First-principles data

r2SCAN ΔSCF run on amorphous HfO2 between TiN(001) electrodes with 5.2 more O per nm², O atom (bonded to 3 Hf at 2.01 to 2.29 Å; 4.2 Å into the amorphous HfO2 from the electrode's outer plane) in a stack (remark: atoms' shifts narrowly missed their lab check; one small model of the interface; the stack has a lower, rebuilt form; the oxide's binding energies are probably too high) finished: O 1s XPS peak position in binding energy (EF = 0, calibrated to one measured peak) = 530.35 eV
PBEsol ΔSCF on r2SCAN+rVV10 geometries run on hydroxylated monoclinic HfO2(-111), with 2.3 terminal OH and 2.3 bridging OH per nm², surface O atom (bonded to Hf, and to Hf of the adsorbate; 0.3 Å above the adsorbate-free surface's top heavy atom) beside the adsorbed product of the step O-H* + O-Hf(NMe2)3* → (O)2Hf(NMe2)2* + HNMe2 (earlier: Hf(NMe2)4 binds at O-H and loses NMe2 as HNMe2), coverage 0.76 per nm² (remark: its lab check passed, but had no case like this; the product may have lower forms) finished: O 1s core-level binding energy (CLBE, from the surface's pre-adsorption vacuum level, aligned to one measured peak) = 534.15 eV, O 1s binding energy shift relative to the substrate peak = -1.20 eV
RPBE ΔSCF on r2SCAN+rVV10 geometries run on pristine RuAl(110), O atom (in C4H10AlO; bonded to C and Al, and to Al of the surface) of reacted AlMe2(OiPr) (split into C4H10AlO (on Al and Ru) and CH3 (on Ru)), surface coverage 1.00 nm⁻² (remark: its lab check passed, but had no case like this; other products may be lower) finished: BE(O 1s) relative to the Fermi edge with single-line experimental calibration = 531.47 eV
HSE06 ΔSCF on r2SCAN+rVV10 geometries run on AlN(101̄0) fully covered with Al-OH and N-H groups (one OH per top Al, one H per top N), surface O atom (bonded to H and Al, and to Hf of the adsorbate; donating an H bond to O; level with the adsorbate-free surface's top heavy atom) beside the adsorbed product of the step O-H* + HfCl4 → O-HfCl3* + HCl, surface coverage 1.08 nm⁻² (remark: its lab check passed, but had no case like this; the surface is metastable, as it has a lower form; the product may have lower forms) finished: O 1s core-level binding energy (CLBE, from the surface's pre-adsorption vacuum level, aligned to one measured peak) = 537.12 eV
PBEsol ΔSCF on r2SCAN+rVV10 geometries run on α-cristobalite SiO₂(101) surface with 4.9 single silanol groups per nm², surface O atom (bonded to Si, and to Hf of the adsorbate; 0.3 Å below the adsorbate-free surface's top heavy atom) beside the adsorbed product of the step O-H* + HfI4 → O-HfI3* + HI, surface coverage 0.61 nm⁻² (remark: its lab check passed, but had no case like this; the product may have lower forms) finished: O 1s core-level binding energy (CLBE, from the surface's pre-adsorption vacuum level, aligned to one measured peak) = 537.14 eV, O 1s binding energy shift relative to the substrate peak = -0.80 eV
PBEsol ΔSCF on r2SCAN+rVV10 geometries run on bare monoclinic ZrO2(-111), surface O atom (bonded to 2 Zr, and to Si of the adsorbate; 0.1 Å above the adsorbate-free surface's top heavy atom) beside reacted SiMe3Cl (split into C3H9Si (on O) and Cl (on Zr)), coverage 0.75 per nm² (remark: its lab check passed, but had no case like this; other products may be lower) finished: O 1s core-level binding energy (CLBE, from the surface's pre-adsorption vacuum level, aligned to one measured peak) = 536.03 eV, O 1s binding energy shift relative to the substrate peak = 0.69 eV
r2SCAN ΔSCF on r2SCAN+rVV10 geometries run on amorphous InGaZnO4 with 6.9 OH per nm², surface O atom (bonded to Zn and 2 Ga, and to Zn of the adsorbate; 0.6 Å below the adsorbate-free surface's top heavy atom) beside the adsorbed product of the step O-H* + ZnEt2 → O-ZnEt* + C2H6, coverage 0.86 per nm² (remark: its lab check passed, but had no case like this; one small patch, and a learned potential made the glass; the surface is metastable, as it has a lower form; the product may have lower forms) finished: O 1s core-level binding energy (CLBE, from the surface's pre-adsorption vacuum level, aligned to one measured peak) = 535.36 eV, O 1s binding energy shift relative to the substrate peak = 0.81 eV, initial-state O 1s chemical shift referenced to the substrate signal = 0.47 eV, relaxation contribution to the O 1s chemical shift with respect to the substrate peak = 0.34 eV
PBEsol ΔSCF on r2SCAN+rVV10 geometries run on Ir(111)-(2×2) with 0.25 ML of O in fcc sites, O atom (bonded to H and C, and to Ir of the surface; donating an H bond to O) of intact adsorbed iPrOH, surface coverage 0.98 nm⁻² finished: BE(O 1s) relative to the Fermi edge with single-line experimental calibration = 532.75 eV
RPBE ΔSCF on r2SCAN+rVV10 geometries run on bare CoSi2(111), ending in a Si-Co-Si trilayer, O atom (bonded to H and C) of intact adsorbed acetic acid, coverage 0.91 per nm² (remark: its lab check passed, but had no case like this; at best metastable, as a reacted form is lower) finished: BE(O 1s) relative to the Fermi edge with single-line experimental calibration = 533.32 eV
RPBE ΔSCF on r2SCAN+rVV10 geometries run on pristine TiN(100), O atom (bonded to H and C, and to Ti of the surface; donating an H bond to N) of intact adsorbed EtOH, surface coverage 0.86 nm⁻² (remark: its lab check passed, but had no case like this; the hole is probably overscreened in this small cell) finished: BE(O 1s) relative to the Fermi edge with single-line experimental calibration = 534.12 eV
PBEsol ΔSCF on r2SCAN+rVV10 geometries run on fluorinated bixbyite-type In₂O₃(111) with 3.4 F atoms/nm² in bridge sites, surface O atom (bonded to 4 In; 1.8 Å below the surface's top heavy atom; one of 9 alike) (remark: its lab check passed, but had no case like this) finished: O 1s BE (vs. E_vac, one-point calibration to experiment) = 535.76 eV, O 1s binding energy shift relative to the substrate peak = 0.18 eV
r2SCAN ΔSCF on r2SCAN+rVV10 geometries run on gaseous tetramethoxygermane (Ge(OMe)4), O atom (bonded to C and Ge; one of 4 alike), one molecule in free space finished: O 1s BE (vs. E_vac, one-point calibration to experiment) = 537.83 eV, O 1s binding energy shift relative to O bonded to 2 H in gas-phase H₂O = -2.07 eV, ΔBE_initial(O 1s) vs. O bonded to 2 H in H₂O(g) = 0.01 eV, final-state effect on the O 1s core-electron binding energy shift from O bonded to 2 H in gaseous H₂O = -2.08 eV
r2SCAN ΔSCF on r2SCAN+rVV10 geometries run on hydroxylated alpha-phase Al₂O₃ (0001) with 15.3 × 10¹⁴ bridging OH groups per cm², O atom (in C6H17HfN2O; bonded to H and Hf; accepting an H bond from O) of the adsorbed product of the step O-Hf(NEtMe)3* + H2O → O-Hf(NEtMe)2(OH)* + HNEtMe (earlier: Hf(NEtMe)4 binds at O-H and loses NEtMe as HNEtMe), surface coverage 0.73 nm⁻² (remark: its lab check passed, but had no case like this; the product may have lower forms) finished: O 1s core-level binding energy (CLBE, from the surface's pre-adsorption vacuum level, aligned to one measured peak) = 535.14 eV, O 1s binding energy shift relative to the substrate peak = 0.90 eV, initial-state O 1s chemical shift referenced to the substrate signal = 0.43 eV, relaxation contribution to the O 1s chemical shift with respect to the substrate peak = 0.47 eV
RPBE ΔSCF on r2SCAN+rVV10 geometries run on pristine NiAl(110), O atom (in C3NiO3; bonded to C; O-C 1.14 Å) of reacted Ni(CO)4 (split into C3NiO3 (on Al and Ni) and CO (on Ni)), surface coverage 1.08 nm⁻² (remark: its lab check passed, but had no case like this; other products may be lower; a charge-transfer final state, so the main line may lie higher) finished: BE(O 1s) relative to the Fermi edge with single-line experimental calibration = 532.80 eV
RPBE ΔSCF on r2SCAN+rVV10 geometries run on O-covered Mo(110) (0.50 ML, threefold sites, 2×1), O atom (in CO; bonded to C) of reacted tricarbonyl(1,3-cyclohexadiene)ruthenium (split into C8H8O2Ru (on Mo and O) and CO (on Mo)), surface coverage 0.89 nm⁻² (remark: its lab check passed, but had no case like this; other products may be lower) finished: BE(O 1s) relative to the Fermi edge with single-line experimental calibration = 531.25 eV
HSE06 ΔSCF on r2SCAN+rVV10 geometries run on 4H-SiC(0001):OH (all top Si atoms singly terminated), surface O atom (bonded to C and Si; 1.1 Å below the adsorbate-free surface's top heavy atom) beside reacted F2 (split into F (on Si) and HF (with H from the slab, with no bond to the surface)), surface coverage 1.02 nm⁻² (remark: an idealized termination; other products may be lower) finished: O 1s core-level binding energy (CLBE, from the surface's pre-adsorption vacuum level, aligned to one measured peak) = 536.59 eV
LAK ΔSCF on r2SCAN geometries run on Al₂O₃ (amorphous) between the (110) faces of two tungsten electrodes, O atom (bonded to 4 Al at 1.87 to 2.05 Å; 3.7 Å into the amorphous Al2O3 from the electrode's outer plane) in a stack (remark: atoms' shifts narrowly missed their lab check; one small model of the interface; the stack has a lower, rebuilt form; the oxide's binding energies are probably too high) finished: O 1s XPS peak position in binding energy (EF = 0, calibrated to one measured peak) = 532.18 eV
r2SCAN ΔSCF on r2SCAN+rVV10 geometries run on fluorinated bixbyite Y2O3(111), with 9.3 F per nm², surface O atom (bonded to 3 Y; 0.3 Å below the surface's top heavy atom) (remark: its lab check passed, but had no case like this; one of several forms of this termination) finished: O 1s BE (vs. E_vac, one-point calibration to experiment) = 533.75 eV, O 1s binding energy shift relative to the substrate peak = -0.10 eV, initial-state O 1s chemical shift referenced to the substrate signal = -0.22 eV, relaxation contribution to the O 1s chemical shift with respect to the substrate peak = 0.12 eV
RPBE ΔSCF on r2SCAN+rVV10 geometries run on gaseous bis(acetylacetonato)platinum (Pt(acac)2), O atom (bonded to C and Pt; one of 4 alike), one molecule in free space (remark: its lab check passed, but lacked some of these elements) finished: O 1s BE (vs. E_vac, one-point calibration to experiment) = 537.31 eV, O 1s binding energy shift relative to O bonded to 2 H in gas-phase H₂O = -2.59 eV
PBEsol ΔSCF on r2SCAN geometries run on amorphous Al2O3 between Mo(110) electrodes with 6.2 more O per nm², O atom (bonded to 3 Al at 1.76 to 2.03 Å; 2.7 Å from the defect's centre; 5.3 Å into the amorphous Al2O3 from the electrode's outer plane) at interstitial O (3.5 Å into the amorphous Al2O3 from the electrode's outer plane) in a stack (remark: atoms' shifts narrowly missed their lab check; one small model of the interface; the stack has a lower, rebuilt form; includes a wider rearrangement of the stack; the oxide's binding energies are probably too high) finished: O 1s XPS peak position in binding energy (EF = 0, calibrated to one measured peak) = 531.68 eV
r2SCAN ΔSCF on r2SCAN+rVV10 geometries run on Si(100)(2×1) with 0.5 ML OH and 0.5 ML H paired on each dimer, with OH confined to one side of the row, surface O atom (bonded to H and Si, and to Hf of the adsorbate; donating an H bond to O; level with the adsorbate-free surface's top heavy atom) beside intact adsorbed HfBr4, surface coverage 0.85 nm⁻² (remark: its lab check passed, but had no case like this) finished: O 1s core-level binding energy (CLBE, from the surface's pre-adsorption vacuum level, aligned to one measured peak) = 537.24 eV
HSE06 ΔSCF on r2SCAN+rVV10 geometries run on fluorinated wurtzite ZnO(10-10), with 11.9 F per nm², O atom (in CHO2; bonded to C, and to 2 Zn of the surface) of reacted HCOOH (split into CHO2 (on Zn) and H (on O)), surface coverage 0.75 nm⁻² (remark: its lab check passed, but had no case like this; the surface is metastable, as it has a lower form; other products may be lower) finished: O 1s core-level binding energy (CLBE, from the surface's pre-adsorption vacuum level, aligned to one measured peak) = 538.90 eV, O 1s binding energy shift relative to the substrate peak = 1.66 eV
HSE06 ΔSCF on r2SCAN+rVV10 geometries run on bare MgO(100), surface O atom (bonded to 5 Mg, and to O of the adsorbate; 0.1 Å below the adsorbate-free surface's top heavy atom) beside adsorbed atomic O, coverage 0.71 per nm² (remark: less sure, as electrons probably drifted into a level that the hole pulls down) finished: O 1s core-level binding energy (CLBE, from the surface's pre-adsorption vacuum level, aligned to one measured peak) = 536.18 eV, O 1s binding energy shift relative to the substrate peak = 2.48 eV